Computed values

isolated slab with 6 metal-atom layers built from bulk P21/c ZrO2 in the (-111) orientation, with 2 H2O taken up on each face, doped with 1 Ti for Zr per 44 Å² cell, dopants in the outermost cation layer
functional: r²SCAN+rVV10
remark: not checked against measurements
dissolution energy of rutile TiO2 with displaced host cations forming monoclinic ZrO2: 0.202 eV per Ti

TiC (titanium(IV) carbide) in No. 225, rhenium interstitial defect
functional: r²SCAN
remark: not checked against measurements; it pushes an atom of Ti off its site
Re defect formation energy (reference: elemental bulk Re): 8.92 eV

diffusion of N along the Cu(111)–Ru(0001) coincidence boundary, near-coincidence match 13:12, rotated through 16.1°, Ru layer strained in plane by -2.7% and -2.7%
functional: r²SCAN
remark: this method missed its lab check; an idealized interface; metastable, as the host can rebuild around the defect
segregation energy relative to the most stable site in bulk Cu (negative = favourable): -1.71 eV

a-Hf0.5Zr0.5O2-coated a-SiO2, O atom (bonded to 1 H at 0.97 Å, 1 Si at 1.70 Å and 1 Hf at 2.21 Å; bonded to the added H; 0.9 Å into the amorphous SiO2 from the interface) at interstitial H (charge +1; 1.7 Å into the amorphous SiO2 from the interface) in a stack
functional: HSE06 ΔSCF
remark: atoms' shifts narrowly missed their lab check; one small model of the interface
O 1s binding energy shift with respect to the same atom without the defect: 3.40 eV

pristine InAs(110), surface In atom (bonded to 3 As, and to N of the adsorbate; 0.2 Å below the adsorbate-free surface's top heavy atom) beside the adsorbed product of the step Hf(NMe2)4 → Hf(NMe2)3* + NMe2*, θ = 0.64 nm⁻²
functional: r²SCAN+rVV10
remark: the product may have lower forms
minimum bond distance r_min(In–As): 2.62 Å
maximum bond distance r_max(In–As): 2.72 Å
d(In–N_ads): 2.10 Å

C_Si near the 4H-SiC(11-20)/SiO2 interface, d = 2.1 Å from interface 2 into a-SiO2, local coordination 4 × O
functional: HSE06
remark: one site in one model; includes a wider rearrangement of the stack; its rebonding leaves an atom further out short of a bond; involves a charge that breaks a bond of the interface's own; not converged with the cell's size; its depth differs with its charge; this method missed its lab check
(-1/-2) charge transition level above the VBM of 4H-SiC: 2.28 eV
-1/-2 defect level measured down from the conduction-band bottom of 4H-SiC: 0.85 eV
(-1/-2) charge transition level above the a-SiO2 VBM: 4.43 eV
trap level (-1/-2) below EC of a-SiO2: 3.04 eV

interstitial O2 in amorphous In-Ga-O (In:Ga = 1:5), EC − EF = 0 eV, reference: O2(g)
functional: HISS
remark: a learned potential made the glass; not checked against measurements, and a related check on crystals missed; without dispersion
s.d. of the q = 0 defect formation energy (DFE) among sites next to voids: 0.28 eV
s.d. of the q = -1 defect formation energy (DFE) among sites next to voids: 0.31 eV
s.d. of the q = -2 defect formation energy (DFE) among sites next to voids: 0.32 eV

an N dangling bond (backed by three Ga) with added F near the interface of SiO2 on the polar faces of Al0.25Ga0.75N, 1.1 Å into the Al0.25Ga0.75N from interface 2, the N face, (000-1), of Al0.25Ga0.75N against SiO2
functional: HSE06
remark: one site in one model; the site was built around H, so may be tight; a lower structure may be missing; not checked against measurements
detachment energy of fluorine as a free atom, with the charge state staying at 0: 1.91 eV
Eb vs. free F atom (EF = Ev + Eg/2 in Al0.25Ga0.75N, > 0 if bound): 1.91 eV

Zr (zirconium) in No. 194, substitutional lanthanum impurity
functional: r²SCAN
μ(La): 0 Bohr magnetons
defect relaxation volume: 9.1 Å3
nearest La–Zr separation: 3.27 Å

SiO2(101) (α-cristobalite, single SiOH: 4.9 nm⁻²), C atom (in C7H9MgO3; bonded to O and 3 C) of the adsorbed product of the step O-Mg(EtCp)* + O3 → O-Mg(EtCpO3)* (earlier: Mg(EtCp)2 binds at O-H and loses EtCp as EtCpH), θ = 0.61 nm⁻²
functional: PBEsol ΔSCF on r²SCAN+rVV10 geometries
remark: not checked against measurements; the product may have lower forms
core-level C 1s binding-energy shift (relative to C bonded to 3 C and Mg in gaseous Mg(EtCp)2): 1.39 eV

amorphous multicomponent oxide with In, Ga and Zn cations in a mole ratio of 1:2:1, Ga atom (with a share of the trapped electrons; neighbours O at 1.89, 1.95 and 1.96 Å; nearest metal Ga at 2.49 Å; 2.61 Å from the defect) at interstitial H (charge -1; as a hydroxyl; nearest metals Zn at 2.3 Å, Ga at 2.6 Å, In at 2.7 Å, In at 2.7 Å and In at 2.8 Å)
functional: r²SCAN
remark: not checked against measurements; a learned potential made the glass; metals trap two of the electrons, and in HSE06 such forms are almost never as stable as charge +1; includes a lasting rearrangement of the glass; without the cell's charged background, about 0.2 eV higher per unit of positive charge; with the core hole its sign may differ
initial-state ΔBE(Ga 1s) vs. the Ga mean in the defect-free film: 0.42 eV
initial-state chemical shift of the Ga 1s XPS binding energy from the same atom's defect-free value: 0.60 eV

*Mo(HI)(NH)I → *Mo(NH)I + *HI on β-Mo2N(001) (Mo/N-terminated)
functional: harmonic transition-state theory on optB88-vdW//rev-vdW-DF2
remark: the same calculation in rev-vdW-DF2 missed its lab check on barriers; the program warned about an electronic state
log10(k1/s⁻¹), forward step, T = 200 °C: 12.6
log10(k1/s⁻¹), forward step, T = 300 °C: 12.6
log10(k1/s⁻¹), forward step, T = 400 °C: 12.7
300 °C reverse rate constant per site at unit coverages, log10(k/s⁻¹): 9.6

gaseous PtHBrCl2(CO)2
functional: ωB97X-D3(BJ)
dipole moment: 4.46 D

reaction AlH3(N(CH3)3)* → AlH2(N(CH3)3)* + H* on Mo(110) precovered with 5.3 I per nm², supercell area of 1.12 nm²
functional: rev-vdW-DF2
remark: this method missed its lab check on clean surfaces' barriers; it may split as it lands
activation energy from the adsorbed reactant: 0.25 eV

monoclinic (P21/c) Hf0.5Zr0.5O2 with Mg on 6.25% of the cation sites and Ta on 12.5% of the cation sites, stress-free, one quasi-random Hf13Zr13Ta4Mg2O64 cell
functional: r²SCAN+rVV10
effective CN of Mg: 6.4
mean Mg bond length: 2.153 Å
effective CN of O: 3.4
mean O bond length: 2.117 Å

MgO (magnesium monoxide), titanium–gallium complex (Ti_Mg–Ga_Mg), charge -1, spin 1, about C2v symmetry, nucleus: Mg with 6 O at 2.10 to 2.15 Å, 2.87 Å from the atom with the most spin, mean of 4 alike
functional: HSE06
CQ(²⁵Mg): 3.00 MHz
quadrupolar asymmetry parameter ηQ: 0.54
atomic spin population (Voronoi partitioning): 0.015 electrons
d-orbital spin population in the atom's PAW sphere: 0.002 electrons

the gas-phase abstraction Ru(PhEt)(chd) + F → Ru(cyclo[CH2CHCHCHCHCH])(PhEt) + HF, PhEt: ethylbenzene, chd: 1,3-cyclohexadiene
functional: PBE0-D3(BJ)//ωB97X-D3(BJ)
remark: the same calculation in ωB97M-V missed its lab check on activation energies
enthalpy barrier at 298 K with respect to the free reactants on the doublet potential energy surface: -169.4 kJ mol⁻¹

one S atom on defective freestanding ML h-BN (single V_B)
functional: HSE06-D3(BJ) on r²SCAN+rVV10 geometries
remark: r2SCAN+rVV10 missed the one such barrier measured; partly strain, at r2SCAN+rVV10's lattice constant
relative energy ΔE at the permeation TS (vs. free atom): -4.15 eV
energy at the highest point of the path through the sheet, relative to an adatom on the pristine sheet: -3.37 eV

H-Ge(111) surface with each top Ge atom singly terminated, etch step (*Ge)GeH2F + HF(g) + H2O(g) → *GeH + GeH2F2(g) + H2O(g) (HF breaking the last Ge-Ge back bond, with H2O as the proton's relay), cell area 1.25 nm²
functional: HSE06-D3(BJ)//r²SCAN+rVV10
remark: r2SCAN+rVV10 missed its lab check on barriers; a higher saddle may lie on the way; the saddle covers only part of the step
intrinsic activation barrier (referenced to the adsorbed reactants): 1.59 eV
transition-state energy relative to the separated reactants: 0.68 eV
Ea,rev (from adsorbed products): 1.09 eV

InAlP2 in P-4m2, Cr on In's site
functional: DD-RSH-CAM
nearest-neighbor Cr-P distance (charge state 0): 2.42 Å
displacement of Cr from the lattice site in charge state 0: 0.03 Å
nearest-neighbor Cr-P distance (charge state -1): 2.45 Å
displacement of Cr from the lattice site in charge state -1: 0.02 Å

reaction CH2C* → CH2* + C* on Al/Cu-terminated η2-CuAl(001) (axes b < c < a)
functional: harmonic transition-state theory on optB88-vdW//rev-vdW-DF2
remark: the same calculation in rev-vdW-DF2 missed its lab check on barriers
log10(k1/s⁻¹), forward step, T = 200 °C: -7.8
log10(k1/s⁻¹), forward step, T = 300 °C: -4.2
log10(k1/s⁻¹), forward step, T = 400 °C: -1.7
300 °C reverse rate constant per site at unit coverages, log10(k/s⁻¹): -2.5

HCHO on Ru(0001) with 5.9 preadsorbed C2H5 per nm², supercell area of 1.02 nm²
functional: rev-vdW-DF2
shortest C–Ru bond length between adsorbate and surface: 2.12 Å
shortest O–Ru bond length between adsorbate and surface: 2.15 Å
C–H bond length in the adsorbate: 1.10 Å
C–O bond length in the adsorbate: 1.42 Å

GaAs (gallium monoarsenide), tellurium–gallium complex (Te_As–Ga_As), charge -1, atom: Ga with 4 Ga at 2.35 to 2.36 Å, part of the defect
functional: PBEsol ΔSCF on r²SCAN geometries
remark: such values missed their lab check, which had only other elements; one k-point can split like atoms by about 0.3 eV
ΔEB(Ga 2p) relative to the perfect crystal: -1.74 eV

the reaction N2H4* → NH2NH* + H* on Ir(111) precovered with 3.1 acac per nm², 1.61 nm² cell, acac: acetylacetonate
functional: harmonic transition-state theory on RPBE//rev-vdW-DF2
remark: the layer rearranges into a lower form than its reference; the layer rearranges into a higher form than its reference, and a lower one may exist; the layer has a lower arrangement that the search missed; the barrier may be too high, as the path starts above the reactants' lowest state; the search may have missed a lower arrangement of the layer
300 °C reverse rate constant per site at unit coverages, log10(k/s⁻¹): 4.9